Crystal  Space group  Functional  Result
Ni₄SnSb₁₂  #204  r2SCAN  theoretical density 7.61 g cm⁻³; energy relative to competing phases 74 meV/atom; energy of cohesion 3.13 eV atom⁻¹; DOS at the Fermi level 0.55 per eV per atom
Sr2PdCd3  Cm  r2SCAN  theoretical density 6.34 g cm⁻³; energy relative to competing phases 41 meV/atom; DOS at the Fermi level 0.67 per eV per atom
Tb2FeC4  Ibam  r2SCAN  theoretical density 7.70 g cm⁻³; energy relative to competing phases 2 meV/atom; DOS at the Fermi level 0.04 per eV per atom
Li₃ScIn₄  #166  r2SCAN  theoretical density 5.40 g cm⁻³; energy relative to competing phases 30 meV/atom; energy of cohesion 2.69 eV atom⁻¹; DOS at the Fermi level 0.35 per eV per atom
ordered Hf₀.₇₅Zr₀.₂₅O₂  #121  r2SCAN  theoretical density 9.37 g cm⁻³; energy relative to competing phases 43 meV/atom; energy of cohesion 7.70 eV atom⁻¹
Ta₂Mn  #139  r2SCAN  theoretical density 14.92 g cm⁻³; energy relative to competing phases 18 meV/atom; energy of cohesion 6.41 eV atom⁻¹; DOS at the Fermi level 0.35 per eV per atom
SrPd₃Bi₂  #12  r2SCAN+rVV10  theoretical density 10.22 g cm⁻³; energy relative to competing phases 4 meV/atom; energy of cohesion 3.95 eV atom⁻¹; DOS at the Fermi level 0.44 per eV per atom
Ti₈Al  #139  r2SCAN  theoretical density 4.42 g cm⁻³; energy relative to competing phases 54 meV/atom; energy of cohesion 4.64 eV atom⁻¹; DOS at the Fermi level 1.03 per eV per atom